transition-state theory on HSE06-D3(BJ)//r2SCAN+rVV10 with a ωB97M-V cluster correction run on β-Si3N4(0001) with NH2 at 6.0 × 10¹⁴ cm⁻² and NH at 6.0 × 10¹⁴ cm⁻², reaction N-H* + TiBr4 → N-TiBr3* + HBr (first ligand exchange), simulation cell of area 1.50 nm² (remark: r2SCAN+rVV10 missed its lab check on barriers; a lower path may exist) finished: log10 of the rate constant of crossing the barrier from an intermediate in s⁻¹, 400 °C = 5.3
transition-state theory on rev-vdW-DF2//r2SCAN+rVV10 run on hydroxylated α-cristobalite SiO2(101) with 4.9 single silanols per nm², reaction O-H* + CoCl2(tmeda) → O-CoCl(tmeda)* + HCl (first ligand exchange; tmeda = tetramethylethylenediamine), surface supercell of 1.63 nm² (remark: r2SCAN+rVV10 missed its lab check on barriers; the saddle may be that of another motion) finished: common logarithm of the rate constant in s⁻¹ for the adsorbed reactant to cross the barrier at 100 °C = -0.4, common logarithm of the rate constant in s⁻¹ for the adsorbed reactant to cross the barrier at 200 °C = 2.3, common logarithm of the rate constant in s⁻¹ for the adsorbed reactant to cross the barrier at 300 °C = 4.1, common logarithm of the rate constant in s⁻¹ for the adsorbed reactant to cross the barrier at 400 °C = 5.3